formula	symmetry	functional	E_form [eV/atom]
Fe2BP3O12	P63/m	HSE06+D3	-2.24